[harmonic transition-state theory on r2SCAN+rVV10//rev-vdW-DF2] the reaction Ru(CH2CHCHCH)(CO)3* → Ru(CO)3* + CH2CHCHCH* on Ru(0001) (remark: the same calculation in rev-vdW-DF2 missed its lab check on barriers; the barrier may be far too high, as the path may not begin at the reactant's lowest pose): log10 of the forward rate constant in s⁻¹ (200 °C) = 6.5, log10 of the forward rate constant in s⁻¹ (300 °C) = 7.8, log10 of the forward rate constant in s⁻¹ (400 °C) = 8.7, log10 of the backward rate constant in s⁻¹ (300 °C, per site at unit coverages) = 6.3
[harmonic transition-state theory on r2SCAN+rVV10//rev-vdW-DF2] the reaction BHCl2* → BHCl* + Cl* on Mo(111) (remark: the same calculation in rev-vdW-DF2 missed its lab check on barriers; a reactant or product has no intact minimum; further bonds break past the saddle): log10 of the forward rate constant in s⁻¹ (200 °C) = 11.9, log10 of the forward rate constant in s⁻¹ (300 °C) = 12.1, log10 of the forward rate constant in s⁻¹ (400 °C) = 12.2, log10 of the reaction probability per collision from the gas (300 °C) = 0.0